Computed values

Compound; Space group; Case; Functional; Mean distance from C to 3 Mo neighbours (for the defect's C) [Å]
2H-molybdenum disulphide; #194; Cl at the S position next to C at the S position, 2H, expt. lattice, q = +1, defect point group C_3v; hybrid DFT (HSE06); 2.002